Computed values

Crystal	Space group	System	Functional	Remark	Result
amorphous InGaZnO₄ quenched at 3 K/ps	-	O atom (bonded to 1 In, 2 Ga and 1 Zn; 3.81 Å from the defect) at interstitial H (charge -1; as a hydroxyl; nearest metals Zn at 2.4 Å, Ga at 2.5 Å, In at 2.6 Å, In at 2.7 Å and Zn at 3.0 Å)	r2SCAN	such values missed their lab check; a learned potential made the glass; it may ionize in a larger cell; metals trap two of the electrons, and in HSE06 such forms are almost never as stable as charge +1; includes a lasting rearrangement of the glass	electric quadrupole coupling constant C_Q of the O-17 nucleus 3.22 MHz; electric-field-gradient (EFG) asymmetry η 0.46
polar orthorhombic (Pca21) ZrO₂ with Ni on 3.12% of the cation sites and compensating vacancies on 1.56% of the O sites	-	cell relaxed to zero stress, single Zr₃₁NiO₆₃ SQS, lowest-energy polarization inversion path found with no imposed uniformity, 32 f.u.	HSE06 on r2SCAN+rVV10 geometries	not checked against measurements; its saddle is one of uniform reversal	transition-state energy for polarization switching, relative to the initial polar state 31.7 meV per formula unit
β-Si3N4(0001) with 6.0 NH2 and 6.0 NH per nm²	-	band of the rock of NH2 bonded to Si (3 modes per cell) at the reacting site before the step N-H* + Hf(OMe)4 → N-Hf(OMe)3* + MeOH, 1.5 nm² cell	r2SCAN+rVV10	such values missed their lab check in r2SCAN+rVV10; less sure, as it couples to atoms that were held	harmonic vibrational frequency (intensity-weighted average) 890 1/cm; harmonic frequency of the deuterated isotopologue (D replacing H) 717 1/cm
Y₂O₃(111) (bixbyite, hydroxylated, bridging OH: 3.1 nm⁻²)	-	-	HSE06 ΔSCF on r2SCAN+rVV10 geometries	its lab check passed, but had no case like this; its calibration, in a metal, may not carry over	Y 3d5/2 binding energy (interior line, about 4 Å deep, referenced to the vacuum level, calibrated to one measured line) 160.01 eV
aqueous Si–O cleavage of Si(OH)F₂-OH by the HF/H₃O⁺ pair	-	associative mechanism, not the lowest pathway located, 3 additional explicit waters, preformed etchant complex at 1 mol/L	DLPNO-CCSD(T)/CBS//B3LYP-D4 plus ωB97M-V/SMD solvation	this method missed its lab check	free energy of activation ΔG_act (25 °C, max. rise from reactants or any prior minimum) 52.6 kJ mol⁻¹
the reaction C2H5* → C2H4* + H* on Ni-terminated δ-Ni2Si(100) (axes b < a < c)	-	-	harmonic transition-state theory on rev-vdW-DF2	this method missed its lab check on barriers	log10 of the forward rate constant in s⁻¹ at 200 °C 11.6; log10 of the forward rate constant in s⁻¹ at 300 °C 11.8; log10 of the forward rate constant in s⁻¹ at 400 °C 12.1; log10 of the reverse rate constant in s⁻¹ at 300 °C, per site at unit coverages 9.1
Si	-	gallium–aluminum complex (Ga_Si–Al_Si), charge -1, spin 1/2, about C3v symmetry, nucleus: Ga with 3 Si at 2.37 Å and 1 Al at 2.60 Å, part of the defect and with the most spin	HSE06	-	site spin magnetisation (Voronoi-cell integration) 0.279 electrons; spin-up minus spin-down s occupation in the atom's PAW sphere 0.006 electrons; l = 1 component of the spin population in the atom's PAW sphere 0.223 electrons; Nd↑ − Nd↓ in the atom's PAW sphere 0.013 electrons
gas-phase dissociative ionization e⁻ + GeMeF2 → GeF2⁺ + CH3 + 2 e⁻	-	-	PBE0-D3(BJ)//ωB97X-D3(BJ)	not checked against measurements	thermodynamic threshold (T = 0 K) 12.50 eV
gaseous TMDSO⁺	-	doublet, cation of: 1,1,3,3-tetramethyldisiloxane	ωB97X-D3(BJ)	-	highest Hirshfeld spin population on one CH₃ group 0.65; min. Hirshfeld spin on one SiH group 0.01; highest Hirshfeld spin population on one SiH group 0.19; unpaired spin population on oxygen from Hirshfeld analysis 0.10
the reaction 1/2 [CoCl2]2(g) → Co(s) + Cl2(g)	-	-	ωB97M(2) with measured sublimation enthalpies	the same calculation in ωB97M-V missed its lab check	ΔrH(298 K) 1.85 eV
[Ca(C₂H₄O₇P₂)(H₂O)₄]²⁻(aq)	-	octahedral, singlet, ligand bound by 2 phosphoryl O, protonated at alcohol O; ligand, in any protonation state: 1-hydroxyethane-1,1-diphosphonate	ωB97M-V/SMD//B3LYP-D4 with 12 explicit outer waters	-	summed IAO partial charge of the outer waters -0.64 e
amorphous InGaZnO_x (In/Ga/Zn molar ratio 2/1/1)	-	Zn atom (bonded to 4 O; 3.66 Å from the defect) at an O vacancy holding two H (charge +2; as one H on metal and a hydroxyl; the missing O was bonded to 1 In, 1 Ga and 2 Zn; nearest metals In at 1.8 Å, Zn at 2.0 Å, Zn at 2.2 Å, Ga at 2.4 Å and Zn at 3.6 Å)	r2SCAN	not checked against measurements; a learned potential made the glass; without the cell's charged background, about 0.2 eV higher per unit of positive charge; with the core hole its sign may differ	Zn 1s BE shift (initial state only) vs. mean Zn BE of the defect-free film -0.25 eV; initial-state Zn 1s core-level binding energy shift relative to the same atom in the defect-free structure 0.21 eV
Sb substituting for Si at the coincidence interface of B20 CoSi(001) with Ti-terminated TiN(111)	-	one solute atom per 1.15 nm², matched at 6:15 surface cells, rotated by 0°, TiN strained by 1.5% and -2.4%	r2SCAN	this method missed its lab check; an idealized interface, with no sites tried inside the TiN; the host has moments that may be an artifact; the interface was relaxed in a higher electronic state; the conductor would break within itself first	change in Griffith work of interfacial separation per solute atom (Rice-Wang, negative if embrittling), solute on the TiN fracture surface -1.26 eV; ΔW_sep/A, solute on the TiN fracture surface -0.18 J m⁻²
[AlCl₂(OH)(H₂O)₃] species in an aqueous medium	-	six-coordinate octahedral, total spin 0	ωB97M-V/SMD//B3LYP-D4 with no outer waters	-	IAO partial charge of Al 1.22 e; mean q_IAO per Cl ligand -0.57 e; mean IAO fragment charge per aquo ligand 0.19 e; net IAO charge on coordinated hydroxide -0.64 e; most positive IAO partial charge among the hydrogen atoms 0.443 e
amorphous InGaZnO_x (In/Ga/Zn molar ratio 2/1/3)	-	O atom (bonded to 2 In and 1 Zn; to 3 In and 1 Zn without the defect; 2.85 Å from the defect) at an O vacancy holding one H (charge +1; as H on metal; the missing O was bonded to 2 In and 2 Zn; nearest metals In at 1.9 Å, Zn at 1.9 Å, In at 2.4 Å, Zn at 2.4 Å and Zn at 3.7 Å)	HSE06 on r2SCAN geometries	such values missed their lab check; a learned potential made the glass	electric quadrupole coupling constant C_Q of the O-17 nucleus -4.84 MHz
2H-WSe₂	P6₃/mmc	palladium at the tungsten position	r2SCAN+rVV10 with HSE06 band edges	-	most positive stable charge state 1 e